Al substituting for Ni in MgNi2P2 (space group I4/mmm) (1 in 10) was studied in DFT-HSE06, where its density of states N(E) averaged over approximately E_F ± 0.4 eV equals 0.219 states/eV per atom.

cubic GaAuZr (space group #216) was studied in DFT-PBEsol, where its polycrystalline shear modulus in the Voigt-Reuss-Hill approximation equals 52.64 GPa, its polycrystalline Young's modulus (Hill) equals 139.2 GPa, its c11 equals 180.2 GPa, its c12 equals 105.6 GPa and its c44 equals 66.32 GPa.

Within HISS, cubic In₂Sc₆N (space group #225) is found to have a calculated band gap of 0.00 eV.

tetragonal In₂AgSc₃ (110) (space group #123) (film 9.5 angstroms in thickness) was studied in DFT (LDA), where its workfunction equals 3.60 eV.

orthorhombic Pb₂U (space group #65) was studied in DFT-HSE06, where its magnetization M equals 1.01 μB per atom.

orthorhombic HgMg₂S₃ (space group #43) was studied in GW (G0W0@PBEsol), where its calculated minimum direct band gap equals 2.735 eV.

Neutral Al on the Pt site (AlPt) in orthorhombic Al₅CuPtSr (space group #44) (periodic cell with 32 atoms) was studied in DFT-HSE06, where its density of states N(E) averaged over approximately E_F ± 0.4 eV equals 0.231 states/eV per atom.

The (10-10) surface of GaAl2P3 (space group P31m) (11.6 Å film) was studied in optB88-vdW (remark: doubtful: it includes the strain energy of another functional's geometry), where its E_surf equals 0.95 J m-2.